Computed values

At the PBEsol level, americium(III) bromide (AmBr₃) (P6₃/m, no. 176) shows a minimum optical phonon frequency ω_min at the Γ point (imaginary modes negative) of 55.52 cm^-1.